Computed values

Calculations on Ag3B2 [P-3] with DFT-r2SCAN yield a crystallographic density Dx of 8.70 g cm⁻³, a decomposition energy ΔEd (compound minus competing phases) of 93 meV atom⁻¹, an E_coh per atom of 4.11 eV/atom and a DOS at EF of 0.17 per eV per atom. Calculations on AgSbTe [P3m1] with r2SCAN+rVV10 yield an average volume per atom of 29 Å³/atom. With QSGW, we obtain for the rubidium lithium titanium sulfide RbLi₃TiS₄ [P4̄3m] an Eg^dir (QSGW) of 5.79 eV. With r2SCAN+U, we obtain for the calcium copper oxide CaCu₃O₄ [Pm3̄n] an energy lowering from the most stable collinear to a spiral spin structure of 0.0 meV per magnetic atom, a spin rotation per unit length along the spiral propagation direction of 0 ° per nm, a deviation from collinearity of the nearest mutually rotated spins in the spin spiral of 0.00 degrees and a portion of the energy cost of twisting the magnetic order offset by frustrated couplings of 85 %. Calculations on Al₃FeZnCu₂Te₈ [P4̄2₁m] with r2SCAN+rVV10 yield a formation energy of -0.4 eV/atom. With DFT-HSE06, we obtain for the cesium aluminum telluride CsAlTe₂ [C2/c] a calculated lowest direct bandgap of 3.09 eV. With DFT-HSE06, we obtain for the barium magnesium telluride BaMgTe₂ [I4/mcm] a calculated band gap Eg of 2.0 eV. With DFT-r2SCAN, we obtain for intermetallic Ti₂Mo₃Al₅ [Cm] a formation energy of -0.3 eV/atom. With r2SCAN+rVV10, we obtain for the lanthanum ruthenium fluoride LaRuF₇ [P2₁2₁2₁] an average volume per atom of 13 Å³/atom. Calculations on In2RuO6 [R-3m] with DFT-r2SCAN yield an average volume per atom of 12 Å³/atom. Calculations on GaGe₃N₅ [Pm] with DFT-r2SCAN yield an average volume per atom of 12 Å³/atom. With r2SCAN+rVV10, we obtain for Sb₃Te₅ [C2/m] an average volume per atom of 33 Å³/atom. Calculations on Cr₃CaRbCs₃I₁₂ [R3̄] with r2SCAN+rVV10 yield a magnetization M of 0.6 μB/atom. Calculations on GeSi₂Te₅ [P2₁/c] with r2SCAN+rVV10 yield a formation energy of -0.1 eV/atom. With DFT-r2SCAN, we obtain for the tantalum silicide Ta₇Si [C2/m] a decomposition energy ΔEd (compound minus competing phases) of 21 meV atom⁻¹ and a DOS at EF of 0.86 per eV per atom. Calculations on the titanium tin silicide Ti₅Sn₂Si [I4/mcm] with DFT-r2SCAN yield a modulus of elasticity in shear of 70 GPa and an E-modulus of 175 GPa.